Ti3Cu4Si2 (P-62m) / r2SCAN / formation energy -0.45 eV/atom
KNa3O2 (P-4m2) / r2SCAN+D4 / calculated smallest direct gap 2.545 eV
Ga2AlPSb2 (I-4m2) / HSE06 (remark: without LO-TO splitting) / highest zone-center phonon frequency 290 cm-1
B₄Rh₂Ta (Immm), -0.75% [001] uniaxial strain / HSE06 / density of states within about 0.2 eV of the Fermi level 0.172 states/eV per atom / energy relative to the unstrained cell 0.859 meV/atom / uniaxial stress, positive in tension -3.793 GPa